Q: What does r2SCAN+rVV10 give for Ir(111), with a quarter layer of O in fcc hollows (2×2), after adsorbing 7.9 Cl per nm² (1.02 nm² slab cell) (remark: from a provisional projection)?
A: The mean ICOHP of the intact back bonds to Ir, O before the modification (surface Ir bonded to 1 Cl of the added atoms) is -1.57 eV and the mean ICOHP of the intact back bonds to Ir, O after the modification (surface Ir bonded to 1 Cl of the added atoms) is -1.54 eV.